DFT results

Calculations on a surface Zr atom (bonded to 6 O and H; 0.8 Å below the adsorbate-free surface's top heavy atom; one of 2 alike) beside reacted trisilylamine (split into SiH3 (on O) and H6NSi2 (on Zr)) on bare monoclinic ZrO2(-111) (coverage 0.75 per nm²) with HSE06 ΔSCF on r²SCAN+rVV10 geometries (remark: its lab check passed, but had no case like this; other products may be lower; less sure for a transition metal in a compound) yield a core-level Zr 3d5/2 binding-energy shift (relative to the substrate's own line) of -0.14 eV.